Computed values

crystal; case; method; remark; mean Born effective charge Z*_aa of O [e]; mean Born effective charge Z*_bb of O [e]; mean Z*_cc(O) [e]
MgO (rock salt) with 4 of Mg substituted by Ga plus 2 Mg-site vacancies in 16 formula units; minimum-energy configuration among those sampled, fully optimized, C2/m symmetry, a ≤ b ≤ c in pseudocubic notation; PBEsol on r²SCAN+rVV10 geometries; not checked against measurements; -1.98; -1.98; -2.06